Simulation summary

When a neutral P atom on Si's site in Si(001)-(2×1):H at an in-plane strain of +1.5% (surface cell area 2.44 nm²) is calculated with RPBE//r²SCAN+rVV10 (remark: r2SCAN+rVV10 missed its lab check), the ΔE_seg (L9 → L6), <0 favourable is -0.01 eV and the segregation energy from the ninth atomic layer to the top atomic layer, with that site's H gone to the gas as ½ H2 (negative if favourable) is -0.88 eV.
We ran HSE06-D3(BJ)//r²SCAN+rVV10 on a neutral Ge atom on Si's site in clean silicon (001) 2×1 surface under an equibiaxial in-plane strain of −3.0% (surface cell area 2.22 nm²) (remark: r2SCAN+rVV10 missed its lab check) and found that its ΔE_seg (L9 → L6), <0 favourable is 0.00 eV.